DFT results

HSE06 gives MgZn<sub>2</sub>O<sub>3</sub> (P6<sub>3</sub>mc, no. 186) (temperature: 300) a largest eigenvalue of the κ<sub>l</sub> tensor at 300 K (HSE06 + BTE) of 44.89 W/m·K, a mean phonon thermal conductivity κ<sub>ph</sub> at 300 K for isotopically pure material (Boltzmann transport, HSE06) of 42.55 W/m·K, a 4-phonon scattering normalised by total scattering for heat-transporting modes at 300 K (phonon Boltzmann equation, HSE06 hybrid DFT) of 7.1 %, a mean free path above which phonons carry half of the heat at 300 K (Boltzmann transport, HSE06) of 124.2 nm, a κ<sub>lat</sub> (a axis, 300 K, HSE06 BTE) of 44.89 W/m·K and a b-axis lattice thermal conductivity at 300 K (HSE06, phonon BTE) of 44.89 W/m·K.
r2SCAN+rVV10 gives ZnBe2Te3 (Imm2) an E<sub>form</sub> of -0.48 eV per atom.
r2SCANh, of the electrons alone, at long wavelengths predicts that InTaO<sub>3</sub> (R-3, no. 148) has a double refraction of 0.118 and an optical index n of 2.235.
r2SCAN gives HfTeS (C2/m, no. 12) a cell volume per atom of 28.7 Å³/atom.
r2SCAN gives alpha-TiO (C2/m) an E<sub>form</sub> of -2.75 eV per atom. As measured, TiO (C2/m) has a formation enthalpy of -519.61 kJ/mol (s-A (low-temperature), 298 K).
anisotropic Eliashberg theory in r2SCAN predicts that Sc<sub>3</sub>ZnO (Pm-3m, no. 221) (spin-orbit: if heavy) has an anisotropic Eliashberg Tc with the r2SCAN functional (incl. SOC correction, if any) of 0.0 K.
r2SCAN+rVV10 predicts that IrSiS (P2<sub>1</sub>/c, no. 14) has a modulus of elasticity in shear of 119 GPa and a Young's modulus of 294 GPa.
r2SCAN gives Bi<sub>3</sub>Rh<sub>3</sub>O<sub>11</sub> (P-1, no. 2) a crystal density of 8.65 g/cm³, a decomposition energy ΔE<sub>d</sub> (compound minus competing phases) of 163 meV/atom, an E<sub>coh</sub> per atom of 4.12 eV per atom and a DOS at E<sub>F</sub> of 0.41 per eV per atom.
Boltzmann equation in r2SCAN predicts that Cu2SiO3 (Cmc21) has a Wigner coherence term as a fraction of the total lattice thermal conductivity at 300 K (r2SCAN, Boltzmann transport) of 9.65 %, a ratio of the largest to the smallest principal lattice thermal conductivity at 300 K calculated with r2SCAN of 1.7, a lattice thermal conductivity along the least conductive direction at 300 K (r2SCAN) of 2.84 W/m·K, a mean phonon Γ/ω (r2SCAN, 300 K) of 2.8 % and a κ<sub>l</sub>,avg (300 K, phonon BTE, r2SCAN) of 3.68 W/m·K.
HSE06 predicts that LiOsAlH<sub>6</sub> (R3, no. 146) has a calculated energy gap of 4.19 eV.
PBE0 gives Ba<sub>7</sub>SrCaSi<sub>12</sub>O<sub>15</sub>(CN<sub>2</sub>)<sub>6</sub>N<sub>8</sub> (P1, no. 1) a cell volume per atom of 15.3 Å³/atom.
r2SCAN gives SrCaVMoO<sub>6</sub> (C2/c, no. 15) a calculated lowest direct bandgap of 0.43 eV.